Simulation summary

r²SCAN + T-matrix and Boltzmann transport run on 4H-SiC (P63mc), Zn interstitial, 4H phase, neutral defects at a density of 1×10^20 cm^-3, orientationally averaged (remark: this method missed its lab check) finished: reduction of the lattice thermal conductivity at 300 K = 64 %, added thermal resistivity at 300 K = 4.2 m K/kW
PBEsol (partly with r²SCAN force constants) + T-matrix and Boltzmann transport run on cubic In2O3, Ru at the In position, S6-symmetric In site, charge +2, 3 unpaired electrons, free-carrier scattering excluded, 1×10²⁰ defects cm⁻³ (remark: the same calculation in r2SCAN missed its lab check on dopants that give free carriers; the defect's scattering is probably a little low; leaves out scattering by the defect's spin or reorientation; the change in the bonds probably reaches beyond the atoms calculated) finished: reduction of the lattice thermal conductivity at 300 K = 8.0 %, added thermal resistivity at 300 K = 6.8 m K/kW